1. RuSr3Sb3 [P3m1]: r2SCAN meta-GGA calculated density 5.02 g cm⁻³, energy relative to competing phases 87 meV/atom, cohesive energy of the solid 3.68 eV/atom, electronic DOS g(E_F) 0.19 per eV per atom
2. Au2Pt3Sr3Ba [Cmcm]: r2SCAN meta-GGA E_form -0.82 eV/atom
3. MoRu40Si39 [I4/m]: r2SCAN meta-GGA G-modulus 117 GPa, Young's modulus E 308 GPa
4. L12 Ti3Al [Pm-3m]: r2SCAN meta-GGA calculated density 4.27 g cm⁻³, electronic DOS g(E_F) 0.949 per eV per atom [experiment: Ti3Al (P63/mmc): density = 4.2 g/cm³]